First-principles data

We ran harmonic transition-state theory on RPBE//rev-vdW-DF2 on CH3N(CH2)CH2CN(CH)CH3* → CH3N(CH)CH2CN(CH)CH3* + H* on Al/Co-terminated CoAl(110) and found that its log10 of the rate constant of the forward reaction in s⁻¹ at 200 °C is 7.7, its log10 of the rate constant of the forward reaction in s⁻¹ at 300 °C is 8.7, its log10 of the rate constant of the forward reaction in s⁻¹ at 400 °C is 9.4 and its 300 °C reverse rate constant per site at unit coverages, log10(k/s⁻¹) is 7.2.
When the reaction SiH3CH3* → CH3* + SiH3* on Si-terminated MnP-type RhSi(011) (axes b < a < c) is calculated with harmonic transition-state theory on rev-vdW-DF2 (remark: this method missed its lab check on barriers), the log10 of the rate constant of the forward reaction in s⁻¹ at 200 °C is -7.0, the log10 of the rate constant of the forward reaction in s⁻¹ at 300 °C is -3.6, the log10 of the rate constant of the forward reaction in s⁻¹ at 400 °C is -1.1, the 300 °C reverse rate constant per site at unit coverages, log10(k/s⁻¹) is -12.4 and the log10 of the probability of reaction per surface impingement from the gas at 300 °C is -15.1.
We ran harmonic transition-state theory on optB88-vdW//rev-vdW-DF2 on MoO(NH)Cl4* → MoO(NH)Cl3* + Cl* on the Mo/N-terminated β-Mo2N(001) surface (remark: the same calculation in rev-vdW-DF2 missed its lab check on barriers) and found that its log10 of the rate constant of the forward reaction in s⁻¹ at 200 °C is 12.4, its log10 of the rate constant of the forward reaction in s⁻¹ at 300 °C is 12.4, its log10 of the rate constant of the forward reaction in s⁻¹ at 400 °C is 12.5 and its 300 °C reverse rate constant per site at unit coverages, log10(k/s⁻¹) is -9.4.
We ran harmonic transition-state theory on r2SCAN+rVV10//rev-vdW-DF2 on the dissociation of Al(acac)I2* into AlI2* and acac* on Al/Ir-terminated IrAl(110) (acac: acetylacetonate) (remark: the same calculation in rev-vdW-DF2 missed its lab check on barriers; the barrier may be far too high, as the path may not begin at the reactant's lowest pose; DFT didn't follow the whole path) and found that its log10 of the rate constant of the forward reaction in s⁻¹ at 200 °C is 1.1, its log10 of the rate constant of the forward reaction in s⁻¹ at 300 °C is 3.2, its log10 of the rate constant of the forward reaction in s⁻¹ at 400 °C is 4.7, its 300 °C reverse rate constant per site at unit coverages, log10(k/s⁻¹) is 9.7 and its log10 of the probability of reaction per surface impingement from the gas at 300 °C is 0.0.
When the reaction ScI3* + Al* → ScI2* + AlI* on Al/Sc-terminated Al3Sc(111) is calculated with harmonic transition-state theory on rev-vdW-DF2 (remark: this method missed its lab check on barriers), the log10 k_fwd (s⁻¹ per site, unit coverages) at 200 °C is 2.5, the log10 k_fwd (s⁻¹ per site, unit coverages) at 300 °C is 4.2, the log10 k_fwd (s⁻¹ per site, unit coverages) at 400 °C is 5.4 and the 300 °C reverse rate constant per site at unit coverages, log10(k/s⁻¹) is 12.0.
We ran harmonic transition-state theory on rev-vdW-DF2 on the Ru(10-11) surface reaction Cp → cyclo[CCHCHCHCH] + H (all species adsorbed) (remark: this method missed its lab check on barriers) and found that its log10 of the rate constant of the forward reaction in s⁻¹ at 200 °C is 7.5, its log10 of the rate constant of the forward reaction in s⁻¹ at 300 °C is 8.5, its log10 of the rate constant of the forward reaction in s⁻¹ at 400 °C is 9.2 and its 300 °C reverse rate constant per site at unit coverages, log10(k/s⁻¹) is 7.7.
We ran harmonic transition-state theory on optB88-vdW//rev-vdW-DF2 on the reaction SiCl2I* → SiCl2* + I* on Ni-terminated δ-Ni2Si(100) (axes b < a < c) (remark: the same calculation in rev-vdW-DF2 missed its lab check on barriers; a bond is so stretched that an adsorbate may be little more than its pieces) and found that its log10 of the rate constant of the forward reaction in s⁻¹ at 200 °C is 9.8, its log10 of the rate constant of the forward reaction in s⁻¹ at 300 °C is 10.4 and its log10 of the rate constant of the forward reaction in s⁻¹ at 400 °C is 10.8.
When the decomposition of surface-bound SiHF2 to surface-bound SiHF and fluorine adatom on Rh(211) is calculated with harmonic transition-state theory on RPBE//rev-vdW-DF2 (remark: only an estimate, as no saddle converged; further bonds break past the saddle), the log10 of the rate constant of the forward reaction in s⁻¹ at 200 °C is 3.8, the log10 of the rate constant of the forward reaction in s⁻¹ at 300 °C is 5.3, the log10 of the rate constant of the forward reaction in s⁻¹ at 400 °C is 6.4 and the 300 °C reverse rate constant per site at unit coverages, log10(k/s⁻¹) is 6.7.